First-principles data

At the r2SCAN+rVV10 level, Cs3Ca2MgCl9 in P-3m1 shows a square root of the per-axis mean-square displacement (MSD) of Cs at 298 K of 0.154 Å, a square root of the per-axis mean-square displacement (MSD) of Ca at 298 K of 0.101 Å, a square root of the per-axis mean-square displacement (MSD) of Mg at 298 K of 0.106 Å and a square root of the per-axis mean-square displacement (MSD) of Cl at 298 K of 0.155 Å. At the r2SCAN+U level, inverse spinel nickel manganite in Imma, no. 74 shows a square root of the per-axis mean-square displacement (MSD) of Ni at 298 K of 0.068 Å, a square root of the per-axis mean-square displacement (MSD) of Mn at 298 K of 0.067 Å and a square root of the per-axis mean-square displacement (MSD) of O at 298 K of 0.074 Å. According to r2SCAN, thortveitite-type YPS has a square root of the per-axis mean-square displacement (MSD) of Y at 298 K of 0.069 Å, a square root of the per-axis mean-square displacement (MSD) of Si at 298 K of 0.064 Å and a square root of the per-axis mean-square displacement (MSD) of O at 298 K of 0.090 Å. According to r2SCAN+rVV10, ordered GeSe0.5S0.5 in P21/m, no. 11 has a square root of the per-axis mean-square displacement (MSD) of Ge at 298 K of 0.120 Å, a square root of the per-axis mean-square displacement (MSD) of Se at 298 K of 0.114 Å and a square root of the per-axis mean-square displacement (MSD) of S at 298 K of 0.114 Å. At the r2SCAN level, AgHf2P3O12 in R-3c, no. 167 shows a square root of the per-axis mean-square displacement (MSD) of Ag at 298 K of 0.327 Å, a square root of the per-axis mean-square displacement (MSD) of Hf at 298 K of 0.069 Å, a square root of the per-axis mean-square displacement (MSD) of P at 298 K of 0.074 Å and a square root of the per-axis mean-square displacement (MSD) of O at 298 K of 0.114 Å. At the r2SCAN level, Co2RbSe3 in Cmcm, no. 63 shows a square root of the per-axis mean-square displacement (MSD) of Rb at 298 K of 0.190 Å, a square root of the per-axis mean-square displacement (MSD) of Co at 298 K of 0.132 Å and a square root of the per-axis mean-square displacement (MSD) of Se at 298 K of 0.154 Å. According to r2SCAN, Cs3Ta(O2)4 in I-42m has a square root of the per-axis mean-square displacement (MSD) of Cs at 298 K of 0.161 Å, a square root of the per-axis mean-square displacement (MSD) of Ta at 298 K of 0.112 Å and a square root of the per-axis mean-square displacement (MSD) of O at 298 K of 0.152 Å. At the r2SCAN level, TiCu2Se3 in C2/m, no. 12 shows a square root of the per-axis mean-square displacement (MSD) of Cu at 298 K of 0.115 Å, a square root of the per-axis mean-square displacement (MSD) of Ti at 298 K of 0.091 Å and a square root of the per-axis mean-square displacement (MSD) of Se at 298 K of 0.092 Å.